First-principles data

TaAlRu2 in P4/mmm, no. 123 by PBEsol → average DOS within approximately ±0.2 eV of the Fermi level 0.227 states/eV per atom, mean magnitude of the group velocity on the Fermi surface 4.830 10⁵ m/s, GH 129.2 GPa, E_VRH 330.2 GPa, C11 425.4 GPa, C12 160.3 GPa
TaNbCN in P3m1, no. 156 by PBEsol → bulk modulus K 319 GPa
Ta3WC2 in P3m1, no. 156 by PET-MAD-S 1.6 (machine-learned potential) → average volume per atom 13.4 Å³ per atom
hexagonal-diamond Ge in P63/mmc by HSE06 → theoretical Eg 0.31 eV
wurtzite ZnS in P6_3mc, no. 186, (0001)-plane biaxial strain: +1.6% by PBEsol → theoretical lowest direct band-gap energy E_dir 2.086 eV [measured: unstrained ZnS (2H, P63mc): band gap 3.91 eV (2 K, gap at Gamma)]
tetragonal CsAuCl3 perovskite by HSE06@PBE → theoretical Eg 1.09 eV
ZB GaAs, +2.25% shear deformation between [110] and [001] by PBEsol → lowest q = 0 optical phonon frequency ν_opt (minus sign if imaginary) 264.6 1/cm, directionally averaged lattice thermal conductivity κL at room temperature 35.82 W/m·K, isotropic average of the lattice thermal conductivity tensor at room temperature in the absence of isotopic disorder 36.55 W/m·K [measured: unstrained GaAs (F-43m): thermal conductivity 0.46 W/(cm K) (high resistivity)]
Na in Im-3m, no. 229, +4.5% shear deformation between [110] and [001] by PBE → average DOS within approximately ±0.2 eV of the Fermi level 0.458 states/eV per atom, mean magnitude of the group velocity on the Fermi surface 10.72 10⁵ m/s, Drude plasma energy ħω_p averaged over directions 6.052 eV, direction-averaged ρλ 13.92 10⁻¹⁶ Ω m², E_strain 0.942 meV per atom, τ 0.237 GPa [measured: unstrained Na (Im-3m): plasma energy 5.91 eV (from optical plasma edge, core polarisation neglected)]